Computed values

PET-OMAD-S (machine-learned potential) run on triclinic In2TeS5 (P1) finished: VRH shear modulus G = 10.27 GPa, Young's modulus (Voigt–Reuss–Hill average) = 26.21 GPa, Hill-averaged Poisson ratio = 0.276, longitudinal acoustic velocity (polycrystalline average) = 2.913 km s⁻¹, transverse elastic wave velocity in the polycrystal = 1.621 km s⁻¹, Debye temperature from elastic constants = 178.1 K
Stillinger-Weber (force field) run on orthorhombic Cd6S5Se (Pmm2) finished: VRH shear modulus G = 39.64 GPa, Young's modulus (Voigt–Reuss–Hill average) = 97.39 GPa, Hill-averaged Poisson ratio = 0.228, longitudinal acoustic velocity (polycrystalline average) = 4.746 km s⁻¹, transverse elastic wave velocity in the polycrystal = 2.816 km s⁻¹, Debye temperature from elastic constants = 316.3 K
DFT-PBEsol run on orthorhombic AlIn3AsSb3 (Amm2) finished: VRH shear modulus G = 23.46 GPa, Young's modulus (Voigt–Reuss–Hill average) = 60.55 GPa, Hill-averaged Poisson ratio = 0.290, empirically estimated Vickers hardness = 3.543 GPa, longitudinal acoustic velocity (polycrystalline average) = 3.855 km s⁻¹, transverse elastic wave velocity in the polycrystal = 2.096 km s⁻¹
DFT-PBEsol run on ScYN2 (Pmmm) finished: VRH shear modulus G = 139.2 GPa, Young's modulus (Voigt–Reuss–Hill average) = 334.9 GPa, Hill-averaged Poisson ratio = 0.203, longitudinal acoustic velocity (polycrystalline average) = 8.422 km s⁻¹, transverse elastic wave velocity in the polycrystal = 5.143 km s⁻¹, Debye temperature from elastic constants = 723.5 K
SevenNet-0+D3(BJ) (machine-learned potential) run on rhombohedral lanthanum yttrium oxide LaYO2 (R-3m) finished: VRH shear modulus G = 26.55 GPa, Young's modulus (Voigt–Reuss–Hill average) = 73.52 GPa, elastic stiffness coefficient c11 = 150.0 GPa, elastic stiffness coefficient c12 = 78.33 GPa, elastic stiffness coefficient c13 = 78.80 GPa, elastic stiffness coefficient c33 = 188.3 GPa
MACE-MPA-0 (machine-learned potential) run on tetragonal Cs-Rb-Mg-Bi compound Cs3RbMg4Bi4 (I4mm) finished: VRH shear modulus G = 10.16 GPa, Young's modulus (Voigt–Reuss–Hill average) = 25.38 GPa, maximum zone-centre vibrational frequency of the computational cell = 225.7 cm⁻¹, mixing energy relative to CsMgBi and RbMgBi in the P4/nmm structure = 1.020 meV per atom, Hill-averaged Poisson ratio = 0.249, longitudinal acoustic velocity (polycrystalline average) = 2.462 km s⁻¹
DFT-PBEsol run on rhombohedral Al3In2As4Sb (R3m) finished: VRH shear modulus G = 31.18 GPa, Young's modulus (Voigt–Reuss–Hill average) = 79.87 GPa, elastic stiffness coefficient c11 = 107.9 GPa, elastic stiffness coefficient c12 = 39.36 GPa, elastic stiffness coefficient c13 = 33.62 GPa
DFT-r2SCAN run on monoclinic indium gallium aluminum nitride InGaAlN3 (Cm) finished: VRH shear modulus G = 94.73 GPa, Young's modulus (Voigt–Reuss–Hill average) = 241.7 GPa, Hill-averaged Poisson ratio = 0.276, empirically estimated Vickers hardness = 14.30 GPa, longitudinal acoustic velocity (polycrystalline average) = 7.322 km s⁻¹
DFT-PBEsol run on orthorhombic In4Cu2SbAsTe4 (C222) finished: VRH shear modulus G = 21.26 GPa, Young's modulus (Voigt–Reuss–Hill average) = 55.84 GPa, Hill-averaged Poisson ratio = 0.314, longitudinal acoustic velocity (polycrystalline average) = 3.633 km s⁻¹, transverse elastic wave velocity in the polycrystal = 1.893 km s⁻¹, Debye temperature from elastic constants = 202.6 K
PET-OMAD-S (machine-learned potential) run on tetragonal Hf-Ag-Sn compound HfAgSn2 (P4/mmm) finished: VRH shear modulus G = 25.64 GPa, Young's modulus (Voigt–Reuss–Hill average) = 70.41 GPa, elastic stiffness coefficient c11 = 109.0 GPa, elastic stiffness coefficient c12 = 95.03 GPa, elastic stiffness coefficient c13 = 70.87 GPa, elastic stiffness coefficient c33 = 140.2 GPa
PET-MAD-S 1.6 (machine-learned potential) run on monoclinic strontium barium oxide Sr5BaO6 (C2/m) finished: VRH shear modulus G = 54.88 GPa, Young's modulus (Voigt–Reuss–Hill average) = 136.4 GPa, Hill-averaged Poisson ratio = 0.243, longitudinal acoustic velocity (polycrystalline average) = 5.575 km s⁻¹, transverse elastic wave velocity in the polycrystal = 3.248 km s⁻¹, Debye temperature from elastic constants = 410.4 K
PET-OMat-S (machine-learned potential) run on monoclinic RuFe2YLa2Si6 (C2/m) finished: VRH shear modulus G = 44.77 GPa, Young's modulus (Voigt–Reuss–Hill average) = 118.5 GPa, maximum zone-centre vibrational frequency of the computational cell = 393.4 cm⁻¹, mixing energy relative to La2YFe3Si6 and La2YRu3Si6 in the C2/m structure = -1.362 meV per atom, Hill-averaged Poisson ratio = 0.323, longitudinal acoustic velocity (polycrystalline average) = 5.472 km s⁻¹
PET-OMat-S (machine-learned potential) run on hexagonal GaHf4GeC2 (P-6m2) finished: VRH shear modulus G = 90.79 GPa, Young's modulus (Voigt–Reuss–Hill average) = 223.6 GPa, elastic stiffness coefficient c11 = 264.6 GPa, elastic stiffness coefficient c12 = 87.92 GPa, elastic stiffness coefficient c13 = 83.89 GPa, elastic stiffness coefficient c33 = 213.4 GPa
PET-MAD-S 1.6 (machine-learned potential) run on tetragonal Al6ZnSiN8 (P-42m) finished: VRH shear modulus G = 129.7 GPa, Young's modulus (Voigt–Reuss–Hill average) = 318.5 GPa, elastic stiffness coefficient c11 = 300.9 GPa, elastic stiffness coefficient c12 = 142.0 GPa, elastic stiffness coefficient c13 = 145.5 GPa, elastic stiffness coefficient c33 = 286.9 GPa
MACE-MPA-0 (machine-learned potential) run on orthorhombic rubidium sodium hydride RbNa2H3 (Immm) finished: VRH shear modulus G = 11.81 GPa, Young's modulus (Voigt–Reuss–Hill average) = 29.04 GPa, Hill-averaged Poisson ratio = 0.229, longitudinal acoustic velocity (polycrystalline average) = 4.088 km s⁻¹, transverse elastic wave velocity in the polycrystal = 2.422 km s⁻¹, Debye temperature from elastic constants = 302.1 K
MACE-MPA-0 (machine-learned potential) run on rhombohedral zinc cadmium oxide Zn3CdO8 (R-3) finished: VRH shear modulus G = 44.30 GPa, Young's modulus (Voigt–Reuss–Hill average) = 119.4 GPa, maximum zone-centre vibrational frequency of the computational cell = 737.7 cm⁻¹, mixing energy relative to ZnO2 and CdO2 in the Pa-3 structure = 14.41 meV per atom, Hill-averaged Poisson ratio = 0.348, longitudinal acoustic velocity (polycrystalline average) = 5.850 km s⁻¹